DFT results

## PS2F (space group Pnna), at 300 K
r2SCAN+rVV10 results
ω at 50% κ_ph accumulation: 107 cm^-1
ω at 90% κ_ph accumulation: 350 cm^-1

## ZnAs2O4 (space group P4_2/mbc), absolute temperature 600 K
r²SCAN results
ω at 50% κ_ph accumulation: 48 cm^-1
ω at 90% κ_ph accumulation: 422 cm^-1

## InAlN2 (indium aluminum nitride) (space group Pmc2_1), absolute temperature 300 K
r²SCAN results
ω at 50% κ_ph accumulation: 77 cm^-1
ω at 90% κ_ph accumulation: 232 cm^-1

## Ni3Si (space group Pm-3m), at 300 K
r²SCAN results
ω at 50% κ_ph accumulation: 109 cm^-1
ω at 90% κ_ph accumulation: 235 cm^-1